The (010) surface of brookite TiO2 (Pbca) (13.8 Å film) was studied in LDA, where its E<sub>vac</sub> − E<sub>VBM</sub> equals 8.06 eV. In the lab, TiO2 (anatase, I41/amd) shows an ionisation energy of 7.3 eV (valence band maximum relative to vacuum).